Calculated properties

SbAs3Se6 (P21/m), interstitial H by r²SCAN+rVV10, against HSE06's band edges -> depth ΔE of the deepest defect level from the closer of E<sub>c</sub> and E<sub>v</sub> 0.38 eV, donor transition level below the conduction band minimum 0.38 eV, acceptor level position above E<sub>v</sub> 0.56 eV, E<sub>f</sub>(H_i⁺, E<sub>F</sub> = E<sub>VBM</sub>) 0.66 eV
alpha-PbO2-type germanium dioxide (Pbcn), Cu interstitial by r²SCAN, against HSE06's band edges -> depth ΔE of the deepest defect level from the closer of E<sub>c</sub> and E<sub>v</sub> 1.43 eV